Simulation summary

We ran r²SCAN, harmonic on orthorhombic GeS2 (F222, no. 22) and found that its min. optical phonon freq. at Γ (DFT-r2SCAN, neg. if imag.) is 8 cm^-1, its r2SCAN frequency of the highest-lying Γ phonon before the LO-TO correction is 453 cm^-1 and its highest frequency in the r²SCAN phonon dispersion is 453 cm^-1.
We ran r²SCAN, harmonic on rhombohedral Be3N2 (R-3c, no. 167) and found that its min. optical phonon freq. at Γ (DFT-r2SCAN, neg. if imag.) is 362 cm^-1, its r2SCAN frequency of the highest-lying Γ phonon before the LO-TO correction is 877 cm^-1, its DFT (r2SCAN) frequency of the lowest-lying period-doubling lattice mode (imaginary taken as negative) is 220 cm^-1, its softest unstable phonon frequency calculated with the r2SCAN functional (negative, or 0 if there is none) is 0 cm^-1, its highest frequency in the r²SCAN phonon dispersion is 1077 cm^-1 and its average phonon frequency ⟨ω⟩ calculated with r2SCAN is 583 cm^-1.